Computed values

We ran RPBE on Ta6/Ir(111) (lowest-energy geometry found, no chemical reaction with the support) (remark: the same calculation in r2SCAN+rVV10 missed its lab check; a larger cell may hold a lower, longer shape; rests on an intact structure that is metastable against reacting with the surface) and found that its energy to split into adsorbed clusters of 4 and 2 atoms is 0.33 eV.